Calculated properties

AuZnBi (space group Cmcm) by r2SCAN+rVV10 → calculated density 11.76 g/cm^3, mean distance to the closest neighbouring atom 2.780 angstrom, lattice parameter a 3.350 angstrom, c-axis lattice parameter 4.137 angstrom, mean bond length between the Au site and its 12 nearest neighbours 2.895 angstrom
TiCr₂Pt₉ (space group P4/mmm) by DFT (LDA) → density of electronic states g(E) within roughly 0.4 eV on either side of the Fermi level 0.903 states/eV per atom, spin polarization near the Fermi level 51.50 %, highest spin magnetic moment among all atomic sites 2.770 μ_B
Li₂Ti₇Nb₆O₃₀ (space group P3), -1.5% uniaxial strain parallel to [11̄00] by SCAN+rVV10 (remark: doubtful) → conduction-band effective mass 2.29 m_e
Hf₂PtNiSi₂ (space group R3m) by DFT-PBEsol → calculated Eg (direct) 1.279 eV
YSc2Ge4 (space group Immm) by PET-OMat-S (machine-learned potential) → atomic volume 20.3 Å3/atom
Ba₂Ag₂S₂Se (space group C2/m) by MACE-MPA-0+D3(BJ) (machine-learned potential) → lowest ω_opt(Γ) (< 0 if imaginary) 49.58 cm-1
SrSnO3 (space group Imma), +1% biaxial strain in the (100) plane by mBJ (remark: doubtful) → harmonic mean of the directional hole effective masses 1.886 m_e
ordered In₀.₇₅Al₀.₂₅P (space group R3̄m) by LDA (VWN) (remark: doubtful) → density of electronic states g(E) within roughly 0.2 eV on either side of the Fermi level 0.492 states/eV per atom